DFT results

* tetragonal KHI$_{2}$ in I4/mcm, (001) in-plane biaxial strain of +1.5%: PBEsol+D3(BJ) strain energy per atom 1.229 meV/atom, mean in-plane stress (negative in compression) 0.512 GPa
* monoclinic SnSi$_{6}$C in Pm, (100) in-plane biaxial strain of -1.5%: WC strain energy per atom 6.087 meV/atom, mean in-plane stress (negative in compression) -3.590 GPa
* hexagonal SrPt$_{5}$ in P6/mmm, (10-10) in-plane biaxial strain of +2.4%: CHGNet 0.3.0 (machine-learned potential) strain energy per atom 11.72 meV/atom, mean in-plane stress (negative in compression) 3.911 GPa
* Mg4Cd2TeSe5 in P1, +2% uniaxial strain along [001]: vdW-DF3-opt1 strain energy per atom 1.433 meV/atom, axial stress under uniaxial loading (tensile positive) 0.862 GPa
* rhombohedral RbCd$_{4}$P$_{2}$As in R-3m, (0001) in-plane biaxial strain of +0.5%: DFT-LDA strain energy per atom 0.336 meV/atom, mean in-plane stress (negative in compression) 0.553 GPa
* AlBN2 in Cm, -1.5% biaxial strain in the (001) plane: rev-vdW-DF2 strain energy per atom 7.034 meV/atom, mean in-plane stress (negative in compression) -8.309 GPa
* NbPt3 in Pm-3m, -0.5% biaxial strain in the (001) plane: CHGNet 0.3.0 (machine-learned potential) strain energy per atom 0.245 meV/atom, mean in-plane stress (negative in compression) -0.450 GPa
* WZ InP, uniaxial strain ∥ [1-100]: -0.75%: Vashishta (force field) strain energy per atom 0.367 meV/atom, axial stress under uniaxial loading (tensile positive) -0.603 GPa